Formula, System, Theory, Remark, Result
α-cristobalite SiO2(101) at a single-silanol coverage of 4.9 groups/nm², "etch step (*O)3Hf(OH) + HF(g) + H2O(g) → (*O)3HfF + H2O(g) + H2O(g) (HF replacing OH, with H2O as the proton's relay; Hf in place of the reacting Si atom), simulation box with 1.63 nm² in-plane area", r²SCAN+rVV10, -, "vacuum-referenced highest occupied eigenvalue of the slab prior to the step -8.21 eV; energy of the lowest unoccupied state of the initial slab, referenced to vacuum -1.62 eV; highest occupied energy level of the slab relative to vacuum after the reaction step and removal of any gaseous product -8.24 eV; vacuum-referenced energy of the slab's lowest unoccupied state after reaction and desorption of any volatile product -1.60 eV"
(2×1)-reconstructed Si(100) surface with each dimer atom capped by a single F, "etch step (*Si)SiF3 + H2O(g) → *SiH + SiF3(OH)(g) (H2O breaking the last Si-Si back bond; once the site has reacted with 2 F2), simulation box with 1.18 nm² in-plane area", r²SCAN+rVV10, "its k-points omit Γ, so the gap may be too wide", "vacuum-referenced highest occupied eigenvalue of the slab prior to the step -6.89 eV; energy of the lowest unoccupied state of the initial slab, referenced to vacuum -5.26 eV"